Computed values

crystal; space group; case; method; remark; work function [eV]
Ba2UCuO6; I4/m; (100) surface, 8.5 Å film; HSE06; doubtful; 4.91
PtAu2; P-3m1; (10-10) surface, 12.2 Å film; TM; -; 5.21
CaAuAs; P-6m2; (11-20) surface, 10.8 Å film; rev-vdW-DF2; doubtful; 4.04
Rh2AgZn3; Cmmm; (010) surface, 12.7 Å film; PBEsol; -; 4.87